Simulation summary

- Cu2Sn3 (R-3c): LDA volume 20 Å³/atom
- La<sub>3</sub>GeS<sub>2</sub>(0 0 1) surface (Immm, no. 71), thickness t = 18.8 Å: r²SCAN work function 2.1 eV
- rubidium europium sulfide RbEuS<sub>2</sub> (R-3m, no. 166), (11-20) surface plane, thickness t = 8.3 Å: GGA-PBEsol mean distance to the nearest neighbour 2.831 Å, distance between the film's outermost nuclei 6.501 Å, shortest distance between two atoms 2.648 Å
- manganese gallium germanide Mn<sub>2</sub>Ga<sub>2</sub>Ge (P-3m1, no. 164): r²SCAN density of states within about 0.4 eV of the Fermi level 0.549 states/eV per atom, spin polarisation near the Fermi level -47.02 %, largest spin moment on one atom 2.720 μB
- intermetallic Sc<sub>4</sub>AgZnGa<sub>2</sub> (R-3m, no. 166), neutral Sc-on-Ga antisite (ScGa), 32 atoms/cell: LDA density of states within about 0.4 eV of the Fermi level 1.001 states/eV per atom
- intermetallic BaIr<sub>2</sub>Sn<sub>2</sub>(1 0 1) surface (I4/mmm, no. 139), thickness t = 8.3 Å: TM density of states within about 0.2 eV of the Fermi level 0.416 states/eV per atom
- tetragonal YOCl(1 0 0) surface (P4/nmm, no. 129), thickness t = 7.7 Å: r²SCAN theoretical smallest direct gap 5.303 eV
- niobium nickel silicide NbNi<sub>2</sub>Si<sub>2</sub> (I4/mmm, no. 139), neutral Nb-on-Ni antisite (NbNi), 25 atoms/cell: v2-sregTM density of states within about 0.4 eV of the Fermi level 0.492 states/eV per atom
- ordered GeTe<sub>0.5</sub>S<sub>1.5</sub> (C2, no. 5): r²SCAN-L volume 27 Å³/atom
- cadmium zinc oxide CdZn<sub>2</sub>O<sub>3</sub> (Pm, no. 6), substitutional N on the O site (NO) (site 4 of 6), doped with 8.33% nitrogen: r²SCAN lattice constant a 5.819 Å, lattice constant b 3.283 Å, lattice constant c 8.263 Å, mean distance from the doped site to its 4 nearest neighbours 2.068 Å, change in volume per atom 0.153 %
- Ba4AsP (P4/mmm): GGA-PBEsol energy of formation -0.9 eV/atom
- FrSnTe3 (P-1): PET-MAD-S 1.6 (machine-learned potential) volume 45 Å³/atom